When a nearest-neighbor Si_B–Va_N pair in hexagonal BN (at the measured lattice, charge +1, spin 1/2, about C2 symmetry, nucleus: B with 2 N at 1.41 to 1.42 Å, with the most spin, mean of 2 alike) is calculated with r²SCAN on HSE06 geometries (remark: in a test radical the isotropic part was over 25% off the all-electron value), the isotropic ¹¹B hyperfine coupling constant is 196 MHz and the ¹¹B anisotropic hyperfine constant b (A∥ = a + 2b) is 19.3 MHz.
We ran DD-PBE0 on HSE06 geometries on a nearest-neighbor B_C–P_C pair in 4H-SiC (4H polytype, charge +1, spin 1/2, on the quasi-cubic site of C and the quasi-cubic site of C, about C1 symmetry, nucleus: B with 4 Si at 1.93 to 2.01 Å, part of the defect and with the most spin) and found that its isotropic ¹¹B hyperfine coupling constant is 11.3 MHz, its ¹¹B anisotropic hyperfine constant b (A∥ = a + 2b) is 21.5 MHz, its nuclear quadrupole coupling constant of ¹¹B is 1.89 MHz and its site spin magnetisation (Voronoi-cell integration) is 0.306 electrons.